4H-polytype SiC, (0001̄) surface with bilayer steps, remaining dangling bonds terminated by H, reaction H(g) + Cl* → HCl(g) (abstraction by a radical) at a surface Si atom at a step's edge, with an H-terminated Si neighbour, 2.62 nm² supercell by r2SCAN+rVV10 => H-Cl distance at the transition state (a bond that the reaction forms) 1.53 Å, Si-Cl distance at the transition state (a bond that the reaction breaks) 2.44 Å, lower bound on the transition state's imaginary frequency 236 cm-1